First-principles data

[PBEsol ΔSCF on r2SCAN geometries] gallium nitride (GaN), Li_{Ga}-V_{N}, charge +1, atom: Li with 3 N at 1.93 to 1.94 Å, part of the defect (remark: such values missed their lab check, which had only other elements): Li 1s XPS chemical shift vs. Li on the Ga site (q = -2) = 1.62 eV